Calculated properties

| crystal | space group | case | functional | remark | result |
|---|---|---|---|---|---|
| SrAg₄As₂(101̄1) | R3̄m | 3.9 Å film | DFT-PBE | - | electronic density of states near the Fermi level (within about 0.2 eV) 0.348 states/eV per atom |
| TaMoS₄ | Pm | two-dimensional (2D) nanosheet, 1 layer | DFT-PBE | - | electronic density of states near the Fermi level (within about 0.2 eV) 0.457 states/eV per atom |
| PtNiSi₂(110) | P4mm | 4.6 Å film | DFT-PBEsol | - | electronic density of states near the Fermi level (within about 0.2 eV) 0.242 states/eV per atom |
| CaC2-type LuC₂(100) | - | 8.8 Å film | DFT (LDA) | - | electronic density of states near the Fermi level (within about 0.2 eV) 0.307 states/eV per atom |
| Hf₂NbN₃(001) | Immm | 14.2 Å film | DFT-PBEsol | - | electronic density of states near the Fermi level (within about 0.2 eV) 0.445 states/eV per atom |
| Pd2GeSi | P21 | (100) surface, 14.8 Å film | DFT-PBE | - | electronic density of states near the Fermi level (within about 0.2 eV) 0.368 states/eV per atom |
| Cu2Sb-type MnAlGe | P4/nmm | (100) surface, 7.7 Å film | DFT-PBEsol | - | electronic density of states near the Fermi level (within about 0.2 eV) 0.641 states/eV per atom; spin polarization around the Fermi energy -10.19 %; largest local magnetic moment (spin contribution) 2.591 Bohr magnetons |
| TaWN₂(100) | Imm2 | 4.4 Å film | DFT-r2SCAN | - | electronic density of states near the Fermi level (within about 0.2 eV) 0.809 states/eV per atom |
| R8 Ge(112̄0) | R3̄ | 17.5 Å film, hydrogen-capped | DFT (LDA) | doubtful | electronic density of states near the Fermi level (within about 0.2 eV) 0.044 states/eV per atom |
| InAuSb₂(112̄0) | R3m | 4.5 Å film | DFT-PBE | doubtful | electronic density of states near the Fermi level (within about 0.2 eV) 0.392 states/eV per atom |
| TiSi | Cmmm | - | DFT-PBE | - | electronic density of states near the Fermi level (within about 0.2 eV) 0.596 states/eV per atom |
| VMnC | I-4m2 | (100) surface, 5.9 Å film | PW91 | doubtful | electronic density of states near the Fermi level (within about 0.2 eV) 1.024 states/eV per atom |
| NiAg₃ | - | thin film exposing the (111) face, about 9 Å thick | DFT-r2SCAN | doubtful | electronic density of states near the Fermi level (within about 0.2 eV) 0.479 states/eV per atom |
| CoNi₂Al₃(100) | Cmmm | 8.1 Å film | DFT-PBEsol | - | electronic density of states near the Fermi level (within about 0.2 eV) 0.442 states/eV per atom |
| Hf2RuNi | P4/mmm | (110) surface, 9.1 Å film | RPBE | - | electronic density of states near the Fermi level (within about 0.2 eV) 0.827 states/eV per atom |
| CoFe | - | thin film exposing the (110) face, about 10 Å thick, with Hf for the outermost Fe | DFT-PBEsol | - | electronic density of states near the Fermi level (within about 0.2 eV) 0.675 states/eV per atom; spin polarization around the Fermi energy -14.42 %; largest local magnetic moment (spin contribution) 2.740 Bohr magnetons |
| antifluorite Ir₂P(111) | - | 6.5 Å film | DFT-PBE | - | electronic density of states near the Fermi level (within about 0.2 eV) 0.532 states/eV per atom |
| VNbO4 | Imm2 | - | DFT-PBE | doubtful | electronic density of states near the Fermi level (within about 0.2 eV) 0.172 states/eV per atom; spin polarization around the Fermi energy 89.83 % |
| ZrWC₂ | - | thin film exposing the (112̄0) face, about 9 Å thick (on the ordered crystal's own axes), with Mo for the outermost W | DFT-r2SCAN | - | electronic density of states near the Fermi level (within about 0.2 eV) 0.533 states/eV per atom |
| PtPb₄(101) | P4/nbm | 6.7 Å film | r2SCAN+SOC | doubtful | electronic density of states near the Fermi level (within about 0.2 eV) 0.347 states/eV per atom |
| TiMo₂ | Fmmm | - | DFT-r2SCAN | - | electronic density of states near the Fermi level (within about 0.2 eV) 0.977 states/eV per atom; ⟨v_F⟩ 4.724 10⁵ m/s |
| Sn | Imma | - | DFT-PBE | - | electronic density of states near the Fermi level (within about 0.2 eV) 0.493 states/eV per atom; ⟨v_F⟩ 12.39 10⁵ m/s |
| AgAl3 | C2/m | (001) surface, 4.8 Å film | DFT-PBE | - | electronic density of states near the Fermi level (within about 0.2 eV) 0.385 states/eV per atom |
| NbW(010) | Cmmm | 20.5 Å film | PBEsol+SOC | - | electronic density of states near the Fermi level (within about 0.2 eV) 0.735 states/eV per atom |
| orthorhombic PtSi | Pnma | (010) surface, 7.2 Å film | DFT-r2SCAN | - | electronic density of states near the Fermi level (within about 0.2 eV) 0.349 states/eV per atom |
| Y₂BiO₂(100) | I4/mmm | 9.7 Å film | DFT (LDA) | - | electronic density of states near the Fermi level (within about 0.2 eV) 0.184 states/eV per atom |
| TiRu2Al | P4/mmm | (110) surface, 6.4 Å film | DFT-PBE | - | electronic density of states near the Fermi level (within about 0.2 eV) 0.856 states/eV per atom |
| CoCu(112̄0) | P6̄m2 | 3.7 Å film | DFT-PBEsol | - | electronic density of states near the Fermi level (within about 0.2 eV) 1.188 states/eV per atom; spin polarization around the Fermi energy -64.69 %; largest local magnetic moment (spin contribution) 1.974 Bohr magnetons |
| Mo₄Re(100) | C2/m | 6.4 Å film | DFT-PBE | - | electronic density of states near the Fermi level (within about 0.2 eV) 1.214 states/eV per atom |
| fcc La | Fm3̄m | - | r2SCAN+D3(BJ) | - | electronic density of states near the Fermi level (within about 0.2 eV) 1.782 states/eV per atom; ⟨v_F⟩ 4.238 10⁵ m/s |
| MgAg(101̄0) | R3̄m | 4.3 Å film | DFT-PBE | - | electronic density of states near the Fermi level (within about 0.2 eV) 0.446 states/eV per atom |
| Co | Fm3̄m | - | DFT-PBE | doubtful | electronic density of states near the Fermi level (within about 0.2 eV) 2.269 states/eV per atom; ⟨v_F⟩ 3.027 10⁵ m/s |